| formula | space group | system | method | remark | result |
|---|---|---|---|---|---|
| C8H7ClO2Ru | P-1 | - | r2SCAN+D3(BJ) | doubtful | mean electron effective mass 3.24 m_e |
| Sc2Hg3Sb4 | P-43m | +2.4% uniaxial strain along [110] | r²SCAN | - | volume 32.1 Å³/atom |
| Sn5CdTe6 | C2/m | uniaxial strain ε = +1% along [010] | PET-OMat-S (machine-learned potential) | - | volume 32.3 Å³/atom |
| CuZrP2 | P4/nmm | - | PET-OMat-S (machine-learned potential) | - | formation energy -0.81 eV/atom |
| La2CI2 | P-3m1 | with the lattice vectors of Y2CI2 | r2SCAN+D3(BJ) | - | shear modulus (Hill average) 31.43 GPa; Young's modulus (Hill average) 82.89 GPa; elastic constant C11 121.2 GPa; elastic constant C12 58.33 GPa; elastic constant C13 48.52 GPa |
| BaAl2Fe2O7 | P63/m | P = 4.5 GPa | GGA-PBEsol | doubtful: the gap is so narrow that the bands may be inverted | hole mass (harmonic mean over directions) 1.908 m_e |
| IrS2 | Pa-3 | - | HSE12+SOC | - | density of states within about 0.4 eV of the Fermi level 0.552 states/eV per atom |
| TiNi5 | Cmmm | - | r²SCAN | - | lattice constant a 3.530 Å; lattice constant b 10.56 Å; lattice constant c 3.562 Å; density 8.534 g/cm³; mean distance to the nearest neighbour 2.472 Å; shortest distance from Ni to another atom 2.439 Å |